Within PET-OMAD-S (machine-learned potential), the (110) surface of LiBi (P4/mmm, No. 123) (9.4 Å film) is found to have a specific surface energy of 0.46 J m⁻².
Sb_Se (site 1 of 4) in Mo4Se4TeS3 (Cm, No. 8) (1 in 8) was studied in PBE+D3(BJ) (remark: doubtful: the moment doesn't fit the electron count, so bands are partly filled on this k-mesh), where its net spin magnetisation per cell equals 0.623 μ_B and its largest on-site spin moment equals 0.064 μ_B.
Within GFN1-xTB (tight binding), AlGa7P7Sb (Cm, No. 8) is found to have an average volume per atom of 23.0 Å^3/atom.
Zr_La in LaAlO3 (Imma, No. 74) (1 in 8) was studied in DFT (PBEsol) (remark: doubtful), where its largest on-site spin moment equals 0.549 μ_B.
The (100) surface of CaLaAlO4 (I4mm, No. 107) (9.3 Å film) was studied in r2SCAN meta-GGA, where its valence band maximum below the vacuum level equals 4.54 eV.
Neutral V_Al (site 1 of 3) in GaAl3As4 (P2/m, No. 10) (32-atom cell) was studied in WC, where its DOS within ~0.4 eV of EF equals 0.425 states/eV per atom.
Within DFT-LDA, a neutral Mg-on-Zn antisite in MgCdZnO3 (Cm) (under +1% of biaxial strain in the (11-20) plane, 24-atom cell, from the pure elements) (remark: doubtful: it includes the strain energy of another functional's geometry) is found to have a formation energy E_f of -2.67 eV.
Within RPBE, Bi_S in hexagonal CdS (1 in 18) is found to have a substitutional energy of 3.19 eV.
Within DFT-LDA, the (110) surface of zinc-blende CuCl (7.5 Å film) is found to have an electron affinity (EA) of 4.17 eV.
Within DFT (PBEsol), w-BN (P63mc, No. 186) (under +1.5% of biaxial strain in the (0001) plane) is found to have a lattice parameter a of 2.580 angstrom and a lattice constant c of 4.198 angstrom. Experimentally, unstrained BN (w-BN, P63mc) has a = 2.55, c = 4.213 Å (298 K, X-ray structural analysis).
Within DFT (PBE), AgTe2Se (I4/mmm, No. 139) is found to have a density of 6.953 g cm⁻³, an average nearest-neighbor distance of 2.918 angstrom, a lattice parameter a of 5.837 angstrom, a lattice constant c of 6.197 angstrom, a mean interatomic distance between tellurium and its 6 nearest neighbouring atoms of 2.978 angstrom and a mean interatomic distance between selenium and its 6 nearest neighbouring atoms of 2.978 angstrom.
Within SevenNet-l3i5 (machine-learned potential), neutral V_Al (site 1 of 3) in GaAl3O6 (R3, No. 146) (40-atom cell, from the pure elements) is found to have a formation energy E_f of 11.40 eV.